Computed values

| compound | space group | case | method | remark | result |
|---|---|---|---|---|---|
| rutile tin(IV) oxide | P4_2/mnm, tetragonal | Hg at the Sn position, charge -1, spin 1/2, about C2h symmetry, nucleus: O with 2 Sn at 2.03 Å and 1 Hg at 2.18 Å, 2.18 Å from the atom with the most spin, mean of 2 alike | r2SCAN on HSE06 geometries | in a test radical the isotropic part was over 25% off the all-electron value | isotropic ¹⁷O hyperfine constant A_iso -58.0 MHz; anisotropic part b of the ¹⁷O hyperfine interaction (A∥ = a_iso + 2b) -27.3 MHz |
| HfSiO4 | I41/amd | F on O's site next to interstitial H, charge +1, spin 1/2, about C1 symmetry, nucleus: O with 1 Si at 1.61 Å and 2 Hf at 2.15 to 2.25 Å, 2.06 Å from the atom with the most spin | PBEsol on HSE06 geometries | this charge is never the stable one | isotropic ¹⁷O hyperfine constant A_iso -43.2 MHz; anisotropic part b of the ¹⁷O hyperfine interaction (A∥ = a_iso + 2b) -15.0 MHz; ¹⁷O quadrupole coupling constant -2.65 MHz; net unpaired spin inside the atomic Voronoi polyhedron 0.088 electrons |